| Crystal | Symmetry | Method | Result |
|---|---|---|---|
| Y4MgSe5 | I4/m | r²SCAN | interband ε2 (0.5 eV) 60; interband ε2 (0.75 eV) 33; interband ε2 (1 eV) 16; interband ε2 (1.25 eV) 8.0; interband ε2 (1.5 eV) 5.9; interband ε2 (2 eV) 3.2 |
| InIrRhTi | F-43m, No. 216 | r²SCAN | interband ε2 (0.5 eV) 46; interband ε2 (0.75 eV) 34; interband ε2 (1 eV) 19; interband ε2 (1.25 eV) 16; interband ε2 (1.5 eV) 19; interband ε2 (2 eV) 21 |
| Zr5GaSn3 | P63/mcm | r²SCAN | interband ε2 (0.5 eV) 36; interband ε2 (0.75 eV) 35; interband ε2 (1 eV) 23; interband ε2 (1.25 eV) 18; interband ε2 (1.5 eV) 18; interband ε2 (2 eV) 19 |
| In3Nb3Rh2 | P-62m, No. 189 | r²SCAN | interband ε2 (0.5 eV) 53; interband ε2 (0.75 eV) 64; interband ε2 (1 eV) 60; interband ε2 (1.25 eV) 45; interband ε2 (1.5 eV) 36; interband ε2 (2 eV) 23 |
| In3NiRh2 | P-3m1, No. 164 | r²SCAN | interband ε2 (3 eV) 8.8; interband ε2 (5 eV) 9.1 |
| L12-ordered IrMn3 | - | r²SCAN | interband ε2 (0.5 eV) 22; interband ε2 (0.75 eV) 24; interband ε2 (1 eV) 19; interband ε2 (1.25 eV) 26; interband ε2 (1.5 eV) 40; interband ε2 (2 eV) 33 |
| Cu5Pd5Sr2 | Pmmm, No. 47 | r²SCAN | interband ε2 (0.5 eV) 23; interband ε2 (0.75 eV) 25; interband ε2 (1 eV) 25; interband ε2 (1.25 eV) 25; interband ε2 (1.5 eV) 22; interband ε2 (2 eV) 14 |
| CaCo4P2 | P4_2/mnm, No. 136 | r²SCAN | interband ε2 (3 eV) 12; interband ε2 (5 eV) 6.2 |
| Au4SnSr | F-43m, No. 216 | r²SCAN | interband ε2 (3 eV) 12; interband ε2 (5 eV) 5.3 |
| Ge2Sb2TaZr | P4mm, No. 99 | r²SCAN | interband ε2 (0.5 eV) 26; interband ε2 (0.75 eV) 18; interband ε2 (1 eV) 16; interband ε2 (1.25 eV) 16; interband ε2 (1.5 eV) 12; interband ε2 (2 eV) 20 |
| AgAuCu2 | Cm, No. 8 | r²SCAN | interband ε2 (3 eV) 6.3; interband ε2 (5 eV) 4.4 |
| Ni4Be3Si | R-3m | r²SCAN | interband ε2 (3 eV) 7.4; interband ε2 (5 eV) 10 |
| CuRhSc3 | Cmcm, No. 63 | r²SCAN | interband ε2 (0.5 eV) 78; interband ε2 (0.75 eV) 57; interband ε2 (1 eV) 31; interband ε2 (1.25 eV) 22; interband ε2 (1.5 eV) 13; interband ε2 (2 eV) 8.7 |
| CaLa3Pt2 | Pmc2_1, No. 26 | r²SCAN | interband ε2 (3 eV) 5.8; interband ε2 (5 eV) 9.0 |
| AuSn | I4/mmm, No. 139 | r²SCAN | interband ε2 (3 eV) 5.4; interband ε2 (5 eV) 3.1 |
| AcNiSn2 | Cmcm | r²SCAN | interband ε2 (3 eV) 15; interband ε2 (5 eV) 9.9 |
| La2Ni3RhSb4 | P-4m2, No. 115 | r²SCAN | interband ε2 (3 eV) 11; interband ε2 (5 eV) 7.9 |
| ScHfAl | I4mm | r²SCAN | interband ε2 (3 eV) 14; interband ε2 (5 eV) 7.7 |
| CSeZr2 | R-3m, No. 166 | r²SCAN | interband ε2 (0.5 eV) 48; interband ε2 (0.75 eV) 50; interband ε2 (1 eV) 35; interband ε2 (1.25 eV) 14; interband ε2 (1.5 eV) 9.0; interband ε2 (2 eV) 6.3 |
| BiPd3Sb4Sr2 | P-4m2, No. 115 | r2SCAN+rVV10 | interband ε2 (3 eV) 13; interband ε2 (5 eV) 8.3 |
| Ca2Pt9Y | R-3m, No. 166 | r²SCAN | interband ε2 (0.5 eV) 72; interband ε2 (0.75 eV) 58; interband ε2 (1 eV) 49; interband ε2 (1.25 eV) 41; interband ε2 (1.5 eV) 35; interband ε2 (2 eV) 21 |
| Bi3Sb2SeY6 | C2/m, No. 12 | r2SCAN+rVV10 | interband ε2 (3 eV) 12; interband ε2 (5 eV) 9.6 |
| AgNi3Sb4Sr2 | P-4m2, No. 115 | r²SCAN | interband ε2 (3 eV) 10; interband ε2 (5 eV) 8.0 |
| FeLa2NZn | P4/mmm, No. 123 | r²SCAN | interband ε2 (0.5 eV) 66; interband ε2 (0.75 eV) 55; interband ε2 (1 eV) 36; interband ε2 (1.25 eV) 22; interband ε2 (1.5 eV) 23; interband ε2 (2 eV) 13 |